First-principles data

## Bi$_{2}$AlCrO$_{6}$ (space group R3)
r2SCAN+U results
bulk modulus: 137 GPa